## amorphous Ga-Zn oxide (Ga:Zn = 1:2), Zn atom (neighbours O at 1.95, 2.10 and 2.16 Å; nearest metal Ga at 2.85 Å; 3.02 Å from the defect) with the most spin in its sphere at an O vacancy holding one H (charge 0; as H on metal; the missing O was bonded to 1 Ga and 3 Zn; nearest metals Ga at 1.8 Å, Zn at 2.1 Å, Zn at 2.2 Å, Zn at 3.0 Å and Ga at 3.3 Å)
DFT-r2SCAN results
remark: not checked against measurements; a learned potential made the glass; the isotropic part lacks core polarization; this form is never the stable one in HSE06
contact hyperfine coupling to the Zn-67 nucleus: 686 MHz
smallest-magnitude principal value of the ⁶⁷Zn hyperfine tensor: 674 MHz
intermediate-magnitude principal value of the ⁶⁷Zn hyperfine tensor: 675 MHz
principal ⁶⁷Zn HFCC (largest in magnitude): 707 MHz

## bare W(110) surface, surface W atom (bonded to H and 10 W, and to C and Zr of the adsorbate; level with the adsorbate-free surface's top heavy atom) beside reacted Zr(NMe2)4 (split into C8H23N4Zr (on W) and H (on W)), at a coverage of 0.88/nm²
r²SCAN on r²SCAN+rVV10 geometries results
remark: other products may be lower
net Bader charge of the tungsten atom in the ground state: 0.36 e
final-state partial charge on W from Bader analysis, including the charge of the core hole: -0.22 e

## cyclo[CH₂CHCHCHCHCHCHCH]_ads → cyclo[CHCHCHCHCHCHCHCH]_ads + H_ads at the copper (111) surface
harmonic transition-state theory on optB88-vdW//rev-vdW-DF2 results
remark: the same calculation in rev-vdW-DF2 missed its lab check on barriers
log10 of the forward rate constant in s⁻¹ at 200 °C: 6.5
log10 of the forward rate constant in s⁻¹ at 300 °C: 7.8
log10 of the forward rate constant in s⁻¹ at 400 °C: 8.7
base-10 logarithm of the per-site reverse rate constant in s⁻¹ at 300 °C and unit coverages: 6.1

## amorphous In-Ga-Zn oxide (In:Ga:Zn = 1:3:6), Ga atom (bonded to 4 O; 3.66 Å from the defect) at an O vacancy holding one H (charge -1; as H on metal; the missing O was bonded to 2 Ga and 2 Zn; nearest metals Ga at 1.8 Å, Ga at 2.2 Å, Zn at 2.4 Å, Zn at 2.6 Å and Zn at 2.9 Å)
LAK on r²SCAN geometries results
remark: such values missed their lab check; a learned potential made the glass; metals trap two of the electrons, and in HSE06 such forms are almost never as stable as charge +1
⁷¹Ga quadrupole coupling C_Q (eQV_zz/h): 13.5 MHz